DFT results

The (Mg_Hf–Cu_i) defect complex in baddeleyite-type HfO2 (charge 0, spin 1/2, about C1 symmetry, nucleus: O with 1 Cu at 1.93 Å and 3 Hf at 2.12 to 2.19 Å, 1.93 Å from the atom with the most spin) was studied in HSE06, where its Np↑ − Np↓ in the atom's PAW sphere equals 0.066 electrons. The (N_O–v_Mg) defect complex in periclase (MgO) (charge 0, spin 1/2, about Cs symmetry, nucleus: O with 1 N at 1.42 Å and 3 Mg at 1.99 to 2.29 Å, 1.42 Å from the atom with the most spin) was studied in HSE06 (remark: this charge is never the stable one), where its Np↑ − Np↓ in the atom's PAW sphere equals 0.155 electrons. Li on Al's site next to Y on Al's site in wurtzite AlN (P63mc) (charge -1, spin 1/2, about Cs symmetry, nucleus: Li with 4 N at 1.95 to 2.18 Å, part of the defect, 2.18 Å from the atom with the most spin) was studied in HSE06, where its Np↑ − Np↓ in the atom's PAW sphere equals 0.001 electrons. The (Ga_Zr–Ga_Zr) defect complex in monoclinic ZrO2 (P21/c) (charge -1, spin 1/2, about C1 symmetry, nucleus: O with 4 Zr at 2.15 to 2.29 Å, 2.85 Å from the atom with the most spin) was studied in HSE06 (remark: this charge is never the stable one), where its Np↑ − Np↓ in the atom's PAW sphere equals 0.013 electrons.